Within r2SCAN+rVV10, zirconium tin selenide (ZrSnSe4) (space group Imm2, No. 44) is found to have a shear modulus G of 15 GPa and a modulus of elasticity in tension of 38 GPa.

Within r2SCAN+rVV10, GdRhZn (space group Pnma) (remark: the magnetic order is undecided) is found to have a maximum local moment m_max of 7.06 μ_B, a μ0M of 0.00 T, an abs((N_↑ − N_↓)/(N_↑ + N_↓)) at EF of 0.00 % and an energy by which FM order is favored over the best competing order of -4 meV per magnetic atom.

the Ga2Si2O7(100) surface (space group P21/c, No. 14) was studied in band alignment in G0W0 (on r2SCAN's bands), where its ionization energy (G0W0) equals 10.87 eV and its EA (G0W0, most stable surface) equals 3.76 eV.

Within RPBE, a (100)-oriented surface of gold arsenide (AuAs2) (space group C2/c, No. 15) (slab: large) (remark: relaxed again to a volume 8% larger than its try's) is found to have an OH adsorption energy (RPBE) of 0.28 eV, a CH3 adsorption energy (RPBE) of 0.47 eV and a ΔE_OH* − ΔE_CH3* calculated with RPBE of -0.19 eV.

potassium phosphide (K4P3) (space group Cmcm, No. 63) was studied in r2SCAN meta-GGA, where its ΔEf equals -0.53 eV atom⁻¹.

intermetallic Th5Bi3 (space group P63/mcm, No. 193) was studied in r2SCAN+rVV10 (remark: the magnetic order is undecided), where its total magnetic moment per atom equals 0.16 Bohr magnetons per atom.

Within r2SCAN+U, FeCrTeO6 (space group P42nm, No. 102) is found to have a B0 of 212 GPa.

Within r2SCAN meta-GGA, NpPd7 (space group Fm-3m) is found to have a mass density of 12.64 g/cc, an energy relative to competing phases of 15 meV/atom, a cohesive energy per atom of 4.54 eV atom⁻¹ and a N(EF) of 0.31 per eV per atom.

A (110)-oriented surface of lithium thallium oxide (LiTl5O8) (space group F-43m, No. 216) was studied in r2SCAN meta-GGA (remark: on (110), nearest to O), where its r2SCAN activation energy for dissociation of adsorbed H2 equals 0.73 eV, its r2SCAN E_act for surface dissociation of H2 (gas-phase initial state) equals 0.641 eV and its TS energy for H2 bond scission calculated with the r2SCAN meta-GGA equals 0.64 eV.

Within r2SCAN+rVV10, the (110) surface of Hg2SnS2Br2 (space group P21/c) is found to have a specific surface energy of 0.30 J m⁻².

the cubic HfO2(331) surface was studied in r2SCAN meta-GGA, where its specific surface energy equals 1.29 J m⁻².

the Ba3GeO4(100) surface (space group Pmn21, No. 31) was studied in r2SCAN meta-GGA, where its specific surface energy equals 0.29 J m⁻².

Within a learned potential, on slabs that it relaxed and DFT didn't, SrHf(AsO4)2 (space group C2/m, No. 12) is found to have a ⟨γ⟩_Wulff (MLIP-relaxed slabs, not DFT-relaxed) of 0.83 J m⁻², a Wulff area fraction of the main facet family from slabs relaxed with a machine-learning potential but not with DFT of 49 %, a Wulff shape flatness (MLIP-relaxed slabs, no DFT relaxation) of 1.3, an elongation of the Wulff polyhedron based on surface slabs relaxed by a machine-learned force field instead of DFT of 1.32 and a Wulff shape sphericity (MLIP-relaxed slabs, no DFT relaxation) of 0.86.

Within the study of a defect (r2SCAN+rVV10, against HSE06's band edges), chlorine in an interstitial position in HgCdTeS (space group R3m, No. 160) is found to have a ΔEf of the defect at midgap under optimal growth conditions for its formation of 1.31 eV and an interstitial E_f at EF = Eg/2 (elemental chemical potential) of -0.13 eV.

Within r2SCAN+U, PbFe2(AsO4)2(OH)2 (space group Cc) is found to have a total magnetic moment per atom of 0.00 Bohr magnetons per atom.

Within r2SCANh, strontium niobium oxide (SrNb2O4) (space group Pbcm, No. 57) is found to have a ΔEf of -2.91 eV atom⁻¹.

copper magnesium oxide (Cu2MgO4) (space group I41/amd, No. 141) was studied in r2SCAN meta-GGA, where its cell volume per atom equals 11.2 Å^3/atom.

Within HSE06 hybrid DFT, ordered In0.125Ga0.875As (space group F-43m, No. 216) is found to have a calculated E_gap of 1.06 eV.

Within r2SCAN, against HSE06's band edges, a nitrogen dopant on an oxygen site in zinc indium tin oxide (ZnIn2SnO6) (space group R3, No. 146) is found to have a donor ionization energy of 1.50 eV, an ionization energy of the deepest defect level, measured from the nearer band edge of 1.47 eV and a dopant acceptor level above the VBM of 2.20 eV.

Within RPBE, the intermetallic MgNiIr(011) surface (space group Imma, No. 74) is found to have a CO adsorption energy (RPBE) of -2.53 eV.

Within r2SCAN+rVV10, Rb2PdP2 (space group Cmcm) is found to have a total magnetic moment per atom of 0.00 Bohr magnetons per atom.

Within r2SCAN, with faces that a learned potential relaxed and DFT didn't, barium tantalum sulfide (Ba3Ta2S7) (space group I4/mmm, No. 139) (face: (0 0 1)) is found to have an E_f (5 nm NP, from slabs relaxed by MLIP, not DFT) of -1.707 eV atom⁻¹.

barium arsenide (Ba5As3) (space group P63/mcm, No. 193) was studied in r2SCAN meta-GGA, where its mass density equals 5.01 g/cc, its energy relative to competing phases equals -1 meV/atom and its cohesive energy per atom equals 3.61 eV atom⁻¹.

Within r2SCAN meta-GGA, the Zn8In7Al8SbO32(110) surface (space group C2/m, No. 12) is found to have a specific surface energy of 1.28 J m⁻².

Within r2SCAN meta-GGA, nickel phosphide (Ni5P) (space group C2/m, No. 12) is found to have a ΔEf of -0.23 eV atom⁻¹.

Pd2Si (space group P-62m) was studied in revTPSS, where its ΔEf equals -0.77 eV atom⁻¹. As measured, Pd2Si (P-62m) has a formation enthalpy of -240 kJ/mol (298 K).

barium zinc phosphide (Ba2ZnP2) (space group Ibam, No. 72) was studied in the study of doping limits (r2SCAN+rVV10, against HSE06's band edges), where its n-type doping limit below the conduction band minimum equals 0.07 eV, its p-type Fermi-level pinning energy above the valence-band maximum equals -0.17 eV and its min(n-type doping limit below CBM, p-type doping limit above VBM) equals -0.17 eV.

Rh5InGa4 (space group P4/mmm) was studied in r2SCAN meta-GGA, where its spin polarization P of the electric current (P < 0 for minority spin) equals 0.00 %, its lowest intraband plasma frequency over all polarization directions equals 4.62 eV, its largest principal plasma frequency equals 4.86 eV, its resistivity scaling figure of merit ρ0 × λ equals 17.5 10⁻¹⁶ Ω m², its product of bulk resistivity and mean free path along the most favourable axis equals 17.3 10⁻¹⁶ Ω m² and its resistivity times electron mean free path along the axis where the product is largest equals 17.9 10⁻¹⁶ Ω m².

Within HSE06 hybrid DFT, CaSeO3 (space group P21/c) is found to have a calculated smallest direct band-gap energy Eg,dir of 6.07 eV.

Within r2SCAN meta-GGA, intermetallic Nb5Rh3 (space group P63/mcm, No. 193) is found to have a ΔEf of -0.23 eV atom⁻¹.

Within r2SCAN meta-GGA, nickel indium selenide (Ni3In2Se2) (space group R-3m, No. 166) is found to have a total magnetic moment per atom of 0.00 Bohr magnetons per atom.

intermetallic BaNi2Sn2 (space group P4/nmm, No. 129) was studied in r2SCAN+rVV10, where its total magnetic moment per atom equals 0.00 Bohr magnetons per atom.